harmonic transition-state theory on RPBE//rev-vdW-DF2 gives Mo(C₆H₆)(CO)₃* → Mo(cyclo[CCHCHCHCHCH])(CO)₃* + H* on Mo(110) with 1.7 C₆H₆ per nm² adsorbed beforehand (1.75 nm² cell) (remark: the barrier may be too high, as the path starts above the reactants' lowest state; may be too fast, as any rise to the separated fragments isn't counted) a log10 of the forward rate constant in s⁻¹ at 200 °C of -11.6, a log10 of the forward rate constant in s⁻¹ at 300 °C of -7.2, a log10 of the forward rate constant in s⁻¹ at 400 °C of -4.1 and a log10 of the reactive sticking coefficient at 300 °C, neglecting site blocking by the layer of -6.8. harmonic transition-state theory on optB88-vdW//rev-vdW-DF2 gives CH₃OH* decomposition to CH₃O* and H* on the (111) face of iridium carrying 3.1 acetylacetonate groups per square nanometer (1.61 nm² cell, acac: acetylacetonate) (remark: the same calculation in rev-vdW-DF2 missed its lab check on clean surfaces' barriers; the layer has a lower arrangement that the search missed; the layer rearranges into a higher form than its reference, and a lower one may exist; the search may have missed a lower arrangement of the layer) a log10 of the forward rate constant in s⁻¹ at 200 °C of 3.0, a log10 of the forward rate constant in s⁻¹ at 300 °C of 4.5, a log10 of the forward rate constant in s⁻¹ at 400 °C of 5.5 and a log10 of the reactive sticking coefficient at 300 °C, neglecting site blocking by the layer of -7.1. harmonic transition-state theory on rev-vdW-DF2 gives dissociation of adsorbed Al(C₂H₅)F₂ into Al(C₂H₅)F* and F* on Al-terminated NiAl(100) (remark: this method missed its lab check on barriers) a log10 of the forward rate constant in s⁻¹ at 200 °C of 8.5, a log10 of the forward rate constant in s⁻¹ at 300 °C of 9.3, a log10 of the forward rate constant in s⁻¹ at 400 °C of 9.9, a lg(k_rev/s⁻¹) at 300 °C, site-normalised, unit coverages of 9.2 and a log10 of the reaction probability per gas-surface collision at 300 °C of 0.0. harmonic transition-state theory on r²SCAN+rVV10//rev-vdW-DF2 gives the loss of one N(CH₃)₂ ligand from Al(N(CH₃)₂)3F* to form Al(N(CH₃)₂)2F* + N(CH₃)₂* on the aluminum/ruthenium-terminated RuAl(110) facet (remark: the same calculation in rev-vdW-DF2 missed its lab check on barriers; the slab's lower magnetic state isn't used) a log10 of the forward rate constant in s⁻¹ at 200 °C of 10.5, a log10 of the forward rate constant in s⁻¹ at 300 °C of 10.8, a log10 of the forward rate constant in s⁻¹ at 400 °C of 11.1 and a lg(k_rev/s⁻¹) at 300 °C, site-normalised, unit coverages of 6.1. harmonic transition-state theory on RPBE//rev-vdW-DF2 gives the reaction cyclo[CH(SiH2)CHCHCHCH]* → (Cp)* + SiH2* on Co/Si-terminated CoSi2(110) a log10 of the forward rate constant in s⁻¹ at 200 °C of 6.1, a log10 of the forward rate constant in s⁻¹ at 300 °C of 7.4, a log10 of the forward rate constant in s⁻¹ at 400 °C of 8.4 and a lg(k_rev/s⁻¹) at 300 °C, site-normalised, unit coverages of 8.4. harmonic transition-state theory on optB88-vdW//rev-vdW-DF2 predicts that the reaction Zr(MeCp)2(CH3)* → Zr(MeCp)(CH3)* + (MeCp)* on Al-terminated D023-ZrAl3(110) (remark: the same calculation in rev-vdW-DF2 missed its lab check on barriers; the barrier may be far too high, as the path may not begin at the reactant's lowest pose; an earlier saddle may be higher) has a log10 of the forward rate constant in s⁻¹ at 200 °C of 3.9, a log10 of the forward rate constant in s⁻¹ at 300 °C of 5.7, a log10 of the forward rate constant in s⁻¹ at 400 °C of 6.9 and a lg(k_rev/s⁻¹) at 300 °C, site-normalised, unit coverages of 1.6. harmonic transition-state theory on r²SCAN+rVV10//rev-vdW-DF2 gives the reaction Al(CH3)2Cl* → Al(CH3)Cl* + CH3* on Al/Ir-terminated IrAl(110) precovered with 7.8 CH3 per nm² (1.02 nm² cell) (remark: the same calculation in rev-vdW-DF2 missed its lab check on clean surfaces' barriers; the barrier may be too high, as the path starts above the reactants' lowest state; a structure isn't fully relaxed; may be too fast, as any rise to the separated fragments isn't counted) a log10 of the forward rate constant in s⁻¹ at 200 °C of -11.4, a log10 of the forward rate constant in s⁻¹ at 300 °C of -7.4, a log10 of the forward rate constant in s⁻¹ at 400 °C of -4.6 and a log10 of the reactive sticking coefficient at 300 °C, neglecting site blocking by the layer of -18.5. harmonic transition-state theory on RPBE//rev-vdW-DF2 gives the reaction HCOOH* → HCO* + OH* on Ru(0001) precovered with 2.9 tmm per nm² (1.02 nm² cell, tmm: trimethylenemethane) (remark: the reactant is unbound in this method, so this means little) a log10 of the forward rate constant in s⁻¹ at 200 °C of 11.0, a log10 of the forward rate constant in s⁻¹ at 300 °C of 11.4 and a log10 of the forward rate constant in s⁻¹ at 400 °C of 11.6. harmonic transition-state theory on r²SCAN+rVV10//rev-vdW-DF2 gives the reaction Pt(Cp)* → Pt(cyclo[CCHCHCHCH])* + H* on Pt(111) (remark: the same calculation in rev-vdW-DF2 missed its lab check on barriers; the barrier may be too low, as DFT didn't follow the whole path) a log10 of the forward rate constant in s⁻¹ at 200 °C of 8.3, a log10 of the forward rate constant in s⁻¹ at 300 °C of 8.9 and a log10 of the forward rate constant in s⁻¹ at 400 °C of 9.3. harmonic transition-state theory on optB88-vdW//rev-vdW-DF2 gives the reaction Cu(P(CH3)3)(acac)* + H* → Cu(P(CH3)3)* + Hacac* on Al-terminated θ-CuAl2(001) precovered with 16.4 H per nm² (1.83 nm² cell, Hacac: acetylacetone (enol), acac: acetylacetonate) (remark: the same calculation in rev-vdW-DF2 missed its lab check on clean surfaces' barriers; the surface itself rearranges; a bond is so stretched that an adsorbate may be little more than its pieces; the layer rearranges into a higher form than its reference, and a lower one may exist; an adsorbed state may be short-lived; it may split as it lands; the barrier may be far too high, as the path may not begin at the reactant's lowest pose; may include a further rebuilding of the surface; only an estimate, as no saddle converged; may be too fast, as any rise to the separated fragments isn't counted) a base-10 logarithm of the per-site forward rate constant in s⁻¹ at 200 °C and unit coverages of -10.0, a base-10 logarithm of the per-site forward rate constant in s⁻¹ at 300 °C and unit coverages of -5.9 and a base-10 logarithm of the per-site forward rate constant in s⁻¹ at 400 °C and unit coverages of -2.9. harmonic transition-state theory on optB88-vdW//rev-vdW-DF2 gives SiH₃N(CH₃)₂(ads) → SiH₂N(CH₃)₂(ads) + H(ads) on Si-terminated PtSi(011), axes b < a < c, at an Pt precoverage of 17.7 nm⁻² (1.58 nm² cell) (remark: the same calculation in rev-vdW-DF2 missed its lab check on clean surfaces' barriers; an adsorbed state may be short-lived; it may split as it lands; the saddle has no imaginary mode on a rigid slab; may be too fast, as any rise to the separated fragments isn't counted) a log10 of the forward rate constant in s⁻¹ at 200 °C of 11.9, a log10 of the forward rate constant in s⁻¹ at 300 °C of 11.9 and a log10 of the forward rate constant in s⁻¹ at 400 °C of 12.0. harmonic transition-state theory on optB88-vdW//rev-vdW-DF2 predicts that the elementary step Si₃H₈* → SiH₃SiH₂SiH₂* + H* on the Si termination of Mo₃Si(110) at 5.9 nm⁻² I precoverage (1.35 nm² cell) (remark: the same calculation in rev-vdW-DF2 missed its lab check on clean surfaces' barriers; it may split as it lands; the barrier may be far too high, as the top wasn't joined to the reactant; getting through the layer probably has a higher barrier; no saddle, as the path falls straight to the products) has a log10 of the forward rate constant in s⁻¹ at 200 °C of 0.4, a log10 of the forward rate constant in s⁻¹ at 300 °C of 2.3 and a log10 of the forward rate constant in s⁻¹ at 400 °C of 3.6. harmonic transition-state theory on optB88-vdW//rev-vdW-DF2 gives the elementary step Al(CH₃)₂Cl* → Al(CH₃)₂* + Cl* on Al₃Sc(111) (Al/Sc termination, Br precoverage 7.7 nm⁻²) (1.16 nm² cell) (remark: the same calculation in rev-vdW-DF2 missed its lab check on clean surfaces' barriers; the saddle has no imaginary mode on a rigid slab; the saddle is mainly another motion than the bond's breaking; may be too fast, as any rise to the separated fragments isn't counted) a log10 of the forward rate constant in s⁻¹ at 200 °C of -0.4, a log10 of the forward rate constant in s⁻¹ at 300 °C of 1.6 and a log10 of the forward rate constant in s⁻¹ at 400 °C of 2.9. harmonic transition-state theory on r²SCAN+rVV10//rev-vdW-DF2 gives the reaction HCl* → Cl* + H* on Si-terminated TaSi2(10-12) precovered with 5.9 Si per nm² (1.53 nm² cell) (remark: the same calculation in rev-vdW-DF2 missed its lab check on clean surfaces' barriers; the search may have missed a lower arrangement of the layer) a log10 of the forward rate constant in s⁻¹ at 200 °C of 10.7, a log10 of the forward rate constant in s⁻¹ at 300 °C of 10.8, a log10 of the forward rate constant in s⁻¹ at 400 °C of 10.9, a lg(k_rev/s⁻¹) at 300 °C, site-normalised, unit coverages of 0.1 and a log10 of the reaction probability per gas-surface collision at 300 °C of -0.8. harmonic transition-state theory on rev-vdW-DF2 predicts that CNH₂* → NH₂* + C* on Si-terminated Mo₅Si₃(110) (remark: this method missed its lab check on barriers) has a log10 of the forward rate constant in s⁻¹ at 200 °C of -5.9, a log10 of the forward rate constant in s⁻¹ at 300 °C of -2.6, a log10 of the forward rate constant in s⁻¹ at 400 °C of -0.3 and a lg(k_rev/s⁻¹) at 300 °C, site-normalised, unit coverages of -1.9. harmonic transition-state theory on optB88-vdW//rev-vdW-DF2 predicts that the reaction Rh(C2H4)2(Cp)* → Rh(C2H4)2* + (Cp)* on Rh(211) precovered with 11.2 H per nm² (1.78 nm² cell) (remark: the same calculation in rev-vdW-DF2 missed its lab check on clean surfaces' barriers; an adsorbate's ring lies on the surface, and has nearly left its metal; an adsorbed state may be short-lived; no saddle, as the path falls straight to the products; may be too fast, as any rise to the separated fragments isn't counted) has a log10 of the forward rate constant in s⁻¹ at 200 °C of 12.2, a log10 of the forward rate constant in s⁻¹ at 300 °C of 12.4 and a log10 of the forward rate constant in s⁻¹ at 400 °C of 12.6.